DFT results

RbB4N4 (P-6m2, #187) by r2SCAN, for the best-conducting or the mean polarisation -> interband onset energy (interband ε₂ = 1, best-conducting or average polarisation) 5.29 eV, first plasmon energy Ep (best-conducting or mean polarisation) 1.73 eV